{"compound": "Sr4Mg3", "space_group": "Cmmm", "system": "In substituting for Mg, 1 in 12", "method": "PET-MAD-S 1.6 (machine-learned potential)", "substitution energy E_sub [eV]": -0.8}
{"compound": "ordered Mg0.5Hg0.5Se0.5Te0.5", "space_group": "Pmm2, No. 25", "method": "HSE06 hybrid DFT", "calculated largest energy gap near the Fermi level [eV]": 1.196, "calculated HOMO-LUMO energy gap ΔE_HL [eV]": 1.196}
{"compound": "CsBH4", "space_group": "F-43m", "system": "(110) surface, 12.8 Å film", "method": "DFT (PBEsol)", "ionization potential [eV]": 6.2}
{"compound": "rock-salt SeSn", "system": "Nb_{Sn} defect, with 25% niobium", "method": "LAK", "total magnetization of the cell [μ_B]": 3.031, "maximum atom-resolved spin moment [μ_B]": 2.189}
{"compound": "ZrSnPt3Se10", "space_group": "P3m1", "method": "r²SCAN+D3(BJ)-ATM", "electronic density of states near the Fermi level (within about 0.4 eV) [states/eV per atom]": 0.122}
{"compound": "RhPt2Pd8", "space_group": "C2/m", "system": "(001) surface, 11.8 Å film", "method": "HSE06 hybrid DFT", "electron work function [eV]": 4.9}
{"compound": "C2Mo2V", "space_group": "R-3m, No. 166", "method": "OFR2", "electronic density of states near the Fermi level (within about 0.2 eV) [states/eV per atom]": 0.554}
{"compound": "(101)-oriented BaGeNi surface", "space_group": "P4/nmm, No. 129", "system": "11.3 Å thick layer", "method": "DFT-LDA", "electronic density of states near the Fermi level (within about 0.2 eV) [states/eV per atom]": 0.762}
{"compound": "FeC6N6H8O2", "space_group": "C2/m, No. 12", "system": "S_{N} defect (next to 2 C), 1-in-12 replacement", "method": "HISS", "calculated HOMO-LUMO energy gap ΔE_HL [eV]": 2.627, "total magnetization of the cell [μ_B]": 9, "maximum atom-resolved spin moment [μ_B]": 3.651}
{"compound": "(001)-oriented FeLaSi2 surface", "space_group": "Cmcm, No. 63", "system": "8.0 Å thick layer", "method": "HSE12s", "net magnetization [μB/atom]": 0.7}
{"compound": "AlBaGa3O7", "space_group": "P6_3, No. 173", "method": "HSE06 hybrid DFT", "heat of formation [eV per atom]": -2.4}
{"compound": "TiIrAl2", "space_group": "I-4m2", "system": "(100) surface, 5.8 Å film", "method": "HSE06 hybrid DFT", "remark": "doubtful: it includes the strain energy of another functional's geometry", "surface energy γ [J/m2]": 2.0}
{"compound": "La4PS3", "space_group": "I4/mmm, No. 139", "method": "DFT (PBEsol)", "heat of formation [eV per atom]": -2.1}
{"compound": "BMn", "space_group": "I4_1/amd, No. 141", "method": "N12", "electronic density of states near the Fermi level (within about 0.4 eV) [states/eV per atom]": 0.737, "electron spin polarization in an energy window around E_F [%]": 24.27, "maximum atom-resolved spin moment [μ_B]": 1.725}
{"compound": "TiV3O8", "space_group": "C222", "method": "DFT (PBEsol)", "heat of formation [eV per atom]": -2.6}
{"compound": "AsCaFMgO4", "space_group": "C2/c, No. 15", "system": "Sn_{As} defect, 1-in-4 replacement", "method": "HSE06 hybrid DFT", "a [Å]": 6.848, "length of lattice vector b [Å]": 9.074, "lattice constant c [Å]": 7.245, "avg. dopant–NN distance (4 neighbors) [Å]": 1.935, "change in average atomic volume [%]": 3.161}
{"compound": "Mg2La3Al7", "space_group": "R-3m", "system": "Zn substituting for Al (7-fold site), 1 in 28", "method": "r2SCAN meta-GGA", "a [Å]": 5.769, "lattice constant c [Å]": 27.43, "avg. dopant–NN distance (7 neighbors) [Å]": 2.841, "change in average atomic volume [%]": -0.224}
{"compound": "(110)-oriented BiGa2P surface", "space_group": "I-42d, No. 122", "system": "4.2 Å thick layer", "method": "DFT (PBEsol)", "ionization potential [eV]": 4.9}
{"compound": "W2AgCuAl8", "space_group": "P312", "system": "neutral Al vacancy (next to 1 Ag, 8 Al, 1 Cu and 2 W), 36-atom cell", "method": "r2SCAN meta-GGA", "avg. 1NN radial relaxation around the defect (+ outward, − inward) [Å]": -0.058, "maximum displacement of a host atom from its unrelaxed position [Å]": 0.296}
{"compound": "Ga4PdSc", "space_group": "P2_1/m, No. 11", "method": "HSE06 hybrid DFT", "electronic density of states near the Fermi level (within about 0.4 eV) [states/eV per atom]": 0.224}
{"compound": "LaInPo2", "space_group": "Amm2", "system": "(010) surface, 8.9 Å film", "method": "DFT (PBEsol)", "surface energy γ [J/m2]": 0.6}
{"compound": "Ta5Nb2MoC8", "space_group": "C2/m", "system": "neutral B interstitial, 32-atom cell", "method": "r2SCAN meta-GGA", "electronic density of states near the Fermi level (within about 0.4 eV) [states/eV per atom]": 0.284}
{"compound": "(110)-oriented Mo3TaTi surface", "space_group": "Fmm2, No. 42", "system": "10.4 Å thick layer", "method": "DFT (PBEsol)", "surface energy γ [J/m2]": 3.0}
{"compound": "MoSe2Te2V", "space_group": "Pm, No. 6", "system": "isolated sheet, thickness of 3 layers", "method": "r²SCAN+rVV10", "electronic density of states near the Fermi level (within about 0.2 eV) [states/eV per atom]": 0.357, "electron spin polarization in an energy window around E_F [%]": -46.81, "maximum atom-resolved spin moment [μ_B]": 1.083}